Formula; System; Functional; Remark; top-contact Schottky barrier for electrons minus that of the stoichiometric contact [eV]
ferroelectric Pca2_1 HfO2(001) film sandwiched between W(110) electrodes under short-circuit conditions; 8 cation planes thick, bcc W strained to fit the film, abrupt single-domain model, polarization counted from cubic fluorite, with 1 O added for each outermost cation at its top interface, polarized toward the top interface; r2SCAN+rVV10; not checked against measurements; -0.59